First-principles data

r2SCAN+DMFT at 600 K with a fixed double counting gives LaCoC (P42/mmc) (double counting: fixed, bands: r2scan, kelvin: 600) a magnetic-ion contribution to the states at the poorer edge of the DMFT gap (0 if there is no gap or a wide band sets it) of 0.00 %. r²SCAN predicts that orthorhombic Li$_{6}$TiSi (Cmcm) has a magnetic moment of 0.00 μ_B/atom. r²SCAN gives orthorhombic Ag$_{2}$HfGeO$_{5}$ (Pnma) an E$_{f}$ of -1.83 eV atom⁻¹. r2SCAN0 predicts that orthorhombic Li$_{2}$BeCl$_{4}$ (Pmn2$_{1}$) has a calculated energy band gap of 8.82 eV.